The N–vacancy complex (N_O–Va_O) in monoclinic InGaZnO4 (space group P2/m, No. 10) (cation-ordered cell, pair of O sites: 2 Ga + 2 Zn neighbours, average bond length 1.99 Å, and 2 Ga + 2 Zn neighbours, average bond length 1.99 Å, M = 1 μB at charge +2, M = 0 μB at charge +1, metastable structure in charge state +2) was studied in HSE06 + one-dimensional multiphonon theory (remark: the pair isn't bound at some charges; other routes probably dominate; depends on where the coupling is taken; such values missed their lab check badly, and real capture can be far faster), where its direct multiphonon-emission cross section for conduction-band electron capture at 300 K, q = +2 equals 3.5e-22 cm², its direct multiphonon-emission cross section for conduction-band electron capture at 150 K, q = +2 equals 2.5e-23 cm², its direct multiphonon-emission cross section for conduction-band electron capture at 450 K, q = +2 equals 3.3e-21 cm², its electron trapping coefficient at 300 K via direct multiphonon emission, trap charge state +2 prior to capture equals 8.3e-15 cm³/s and its activation energy of the electron capture cross-section near 300 K, charge state +2 equals 0.13 eV.

Within HSE06 + one-dimensional multiphonon theory, the N self-interstitial in β-Si3N4 (total spin moment of 1 μB in the 0 charge state and 0 μB in the -1 charge state, with a metastable structure in the -1 charge state) (remark: from an extrapolated curve; other routes probably dominate; such values missed their lab check badly, and real capture can be far faster) is found to have a direct multiphonon hole capture cross-section at 300 K, charge state -1 of 1.3e-19 cm², a direct multiphonon hole capture cross-section at 150 K, charge state -1 of 1.5e-19 cm², a direct multiphonon hole capture cross-section at 450 K, charge state -1 of 2.4e-19 cm², a direct multiphonon hole capture coefficient at 300 K for the defect in charge state -1 of 1.5e-12 cm³/s and an E_a of the hole-capture cross-section σ_p(T) around 300 K (initial charge state q = -1) of 0.02 eV.

A substitutional Ta impurity at the Hf site in monoclinic HfO2 (space group P2_1/c, No. 14) (total magnetic moment 0 μB for q = +1 and 1 μB for q = 0) was studied in HISS + one-dimensional multiphonon theory with HSE06 coupling (remark: near or past the s-wave limit, so it only shows fast capture; such values missed their lab check badly, and real capture can be far faster), where its direct multiphonon-emission cross section for conduction-band electron capture at 300 K, q = +1 equals 3.7e-14 cm².

Within HSE06 + one-dimensional multiphonon theory, a substitutional Pt impurity at the Si site in 4H-SiC (hexagonal Si site, spin moment 3 μB in charge state -1 and 2 μB in charge state -2) (remark: from an extrapolated curve; such values missed their lab check badly, and real capture can be far faster) is found to have a direct multiphonon-emission cross section for conduction-band electron capture at 300 K, q = -1 of 3e-17 cm², a direct multiphonon-emission cross section for conduction-band electron capture at 150 K, q = -1 of 7.5e-18 cm², a direct multiphonon-emission cross section for conduction-band electron capture at 450 K, q = -1 of 5.9e-17 cm², an electron trapping coefficient at 300 K via direct multiphonon emission, trap charge state -1 prior to capture of 5.9e-10 cm³/s and an activation energy of the electron capture cross-section near 300 K, charge state -1 of 0.05 eV.